Computed values

- Ba4AgSb3O12 [Im-3m]: r2SCAN + SOC (remark: The undoped crystal's own electrons and holes change the coefficient by 10 μV/K or more up to 10¹⁹ per cm³ at 600 K and up to 10²⁰ at 900 K, and the second set's often at heavier doping and lower temperature too. Those values, of which some even have their sign reversed, hang on the gap, and on giving electrons and holes the same relaxation time. r2SCAN usually makes a gap too narrow. HSE06 gives these bands a gap of 1.23 eV) 300 K intrinsic carrier concentration 8e+15 cm⁻³, 600 K intrinsic carrier concentration 1.2e+18 cm⁻³, 900 K intrinsic carrier concentration 8.3e+18 cm⁻³
- Ag2HgGeTe2S2 [C2]: HSE06 + SOC 600 K intrinsic carrier concentration 9.3e+15 cm⁻³, 900 K intrinsic carrier concentration 2.5e+17 cm⁻³
- TiFeRhAl [F-43m]: r2SCAN + SOC (remark: The undoped crystal's own electrons and holes change the coefficient by 10 μV/K or more up to 10¹⁹ per cm³ at 600 K and up to 10²⁰ at 900 K, and the second set's often at heavier doping and lower temperature too. Those values hang on the gap, and on giving electrons and holes the same relaxation time. HSE06 gives these bands a gap of 1.28 eV) 300 K intrinsic carrier concentration 6.4e+16 cm⁻³, 600 K intrinsic carrier concentration 6.6e+18 cm⁻³, 900 K intrinsic carrier concentration 4.1e+19 cm⁻³
- MgBeSi2P4 [I-4]: r2SCAN + SOC 900 K intrinsic carrier concentration 6.6e+15 cm⁻³
- orthorhombic silver indium sulfide: r2SCAN + SOC (remark: The undoped crystal's own electrons and holes change the coefficient by 10 μV/K or more up to 10¹⁸ per cm³ at 900 K, and the second set's often at heavier doping and lower temperature too. Those values hang on the gap, and on giving electrons and holes the same relaxation time. r2SCAN usually makes a gap too narrow. HSE06 gives these bands a gap of 1.61 eV) 600 K intrinsic carrier concentration 2.6e+15 cm⁻³, 900 K intrinsic carrier concentration 1.3e+17 cm⁻³
- copper(I) hexafluoroantimonate [Fm-3m]: r2SCAN + SOC (remark: The undoped crystal's own electrons and holes change the coefficient by 10 μV/K or more up to 10²¹ per cm³ at 300 K, up to 10²¹ at 600 K and up to 10²¹ at 900 K, and the second set's often at heavier doping and lower temperature too. Those values, of which some even have their sign reversed, hang on the overlap, and on giving electrons and holes the same relaxation time. r2SCAN can close a real gap. HSE06 gives these bands a gap of 0.42 eV) 300 K intrinsic carrier concentration 2.7e+20 cm⁻³, 600 K intrinsic carrier concentration 4.1e+20 cm⁻³, 900 K intrinsic carrier concentration 5.6e+20 cm⁻³
- antimony trisulfide [C2/m]: HSE06 + SOC 900 K intrinsic carrier concentration 4.9e+15 cm⁻³
- Bi4GeSe7 [P-3m1]: r2SCAN + SOC (remark: The undoped crystal's own electrons and holes change the coefficient by 10 μV/K or more up to 10¹⁸ per cm³ at 300 K, up to 10¹⁹ at 600 K and up to 10²⁰ at 900 K, and the second set's often at heavier doping and lower temperature too. Those values, of which some even have their sign reversed, hang on the gap, and on giving electrons and holes the same relaxation time. r2SCAN usually makes a gap too narrow. HSE06 gives these bands a gap of 0.23 eV) 300 K intrinsic carrier concentration 1.9e+17 cm⁻³, 600 K intrinsic carrier concentration 3.6e+18 cm⁻³, 900 K intrinsic carrier concentration 1.7e+19 cm⁻³
- AgCu(BF4)2 [P-3m1]: r2SCAN + SOC (remark: The undoped crystal's own electrons and holes change the coefficient by 10 μV/K or more up to 10¹⁹ per cm³ at 600 K and up to 10²⁰ at 900 K, and the second set's often at heavier doping and lower temperature too. Those values, of which some even have their sign reversed, hang on the gap, and on giving electrons and holes the same relaxation time. r2SCAN usually makes a gap too narrow. HSE06 gives these bands a gap of 3.28 eV; The holes are so heavy that they may hop rather than move in bands, which the calculation assumes) 900 K intrinsic carrier concentration 8.8e+17 cm⁻³
- Cd3Se2S [Cc]: r2SCAN + SOC 600 K intrinsic carrier concentration 3.1e+14 cm⁻³, 900 K intrinsic carrier concentration 2.5e+16 cm⁻³
- epsilon-indium monoselenide: HSE06 + SOC 600 K intrinsic carrier concentration 2e+14 cm⁻³, 900 K intrinsic carrier concentration 1.5e+16 cm⁻³
- orthorhombic dicalcium germanide: HSE06 + SOC 600 K intrinsic carrier concentration 2.5e+16 cm⁻³, 900 K intrinsic carrier concentration 6.5e+17 cm⁻³
- Cu2MoSe4 [I-42m]: HSE06 + SOC 900 K intrinsic carrier concentration 2.7e+16 cm⁻³
- Ga4BiAs3 [Amm2]: HSE06 + SOC 300 K intrinsic carrier concentration 1.3e+18 cm⁻³, 600 K intrinsic carrier concentration 5.8e+18 cm⁻³, 900 K intrinsic carrier concentration 1.3e+19 cm⁻³
- TiPtSi [F-43m]: r2SCAN + SOC (remark: The undoped crystal's own electrons and holes change the coefficient by 10 μV/K or more up to 10¹⁹ per cm³ at 900 K, and the second set's often at heavier doping and lower temperature too. Those values hang on the gap, and on giving electrons and holes the same relaxation time. HSE06 gives these bands a gap of 1.55 eV) 600 K intrinsic carrier concentration 2e+16 cm⁻³, 900 K intrinsic carrier concentration 8.8e+17 cm⁻³
- Ba5Au2O8 [I4/mmm]: r2SCAN + SOC 900 K intrinsic carrier concentration 5.5e+15 cm⁻³